First-principles data

compound  space group  method  bulk modulus K [GPa]
In$_4$BrClI$_2$  Cm  PET-OMat-S (machine-learned potential)  11